Co<sub>15</sub>Sm<sub>2</sub>Zn<sub>2</sub> (space group #166); GGA-PBE; volume: 13.1 Å³/atom
Zr2NCl (space group P-6m2), +1.2% biaxial strain in the (0001) plane; LDA; density of states within about 0.2 eV of the Fermi level: 0.405 states/eV per atom; mean Fermi velocity: 3.755 10⁵ m/s
O<sub>5</sub>SiW (space group #107); SevenNet-l3i5 (machine-learned potential); lowest optical phonon at the zone centre (negative if imaginary): -169.6 cm⁻¹
Ag<sub>3</sub>In<sub>3</sub>Mg<sub>2</sub> (space group #187), (0001) plane strained biaxially by +2.4%, remaining dimensions unchanged; GGA-PBEsol; density of states within about 0.2 eV of the Fermi level: 0.308 states/eV per atom